Simulation summary

When CGd2N2O2 [P63/mmc] is calculated with DFT (r2SCAN), the atomic volume is 14.5 Å^3/atom.

When Al2Ti9Zn [P4/mmm] is calculated with DFT (r2SCAN), the atomic volume is 16.4 Å^3/atom.